First-principles data

Compound & System & Method & Remark & Result \\
\hline
low-density a-InGaZnO$_4$ model with ρ = 4.75 g·cm⁻³ & O atom (bonded to 1 In and 2 Ga; 2.98 Å from the defect) at an O vacancy holding one H (charge +1; as H on metal; the missing O was bonded to 2 In and 1 Ga; nearest metals Ga at 1.9 Å, In at 2.4 Å, In at 2.9 Å, Zn at 3.3 Å and Zn at 4.0 Å) & LAK on r2SCAN geometries & such values missed their lab check; a learned potential made the glass & ¹⁷O QCC (C_Q) 4.51 MHz \\
amorphous In-Ga-Zn oxide (In:Ga:Zn = 1:1:4) & O atom (bonded to 2 Ga and 1 Zn; 3.66 Å from the defect) at an O vacancy (charge +2; the missing O was bonded to 1 In, 1 Ga and 2 Zn; nearest metals Zn at 1.7 Å, Zn at 2.1 Å, Ga at 2.3 Å, In at 2.7 Å and Zn at 3.1 Å) & DFT (r2SCAN) & such values missed their lab check; a learned potential made the glass & ¹⁷O QCC (C_Q) 5.34 MHz; electric field gradient asymmetry parameter 0.48 \\